First-principles data

Formula & Space group & Functional & Result \\
\hline
Ag1 Ba1 Ge1 Mg2 & I4mm, tetragonal & DFT (r2SCAN) & free-carrier plasma frequency 3.95 eV; Fermi velocity v$_F$ (rms) 6.12 ×10⁵ m/s; λ × ρ$_0$ 19.8 ×10⁻¹⁶ Ω m²; smallest principal plasma frequency 3.75 eV; largest principal value of ω$_p$ 4.32 eV; best-axis ρλ 19.7 ×10⁻¹⁶ Ω m² \\
Li1 S6 Ti3 & P-3m1, trigonal & r2SCAN+rVV10 & optical dielectric constant (real part, 633 nm) 8.5; Im(ε) at 633 nm 15 \\